ordered SnTe0.5Se0.5 (120) surface (P21, No. 4) by r²SCAN+rVV10 => γ_surf 0.41 J m⁻²
GeSbTe (11-20) surface (P3m1, No. 156) by r²SCAN+rVV10 => γ_surf 0.58 J m⁻²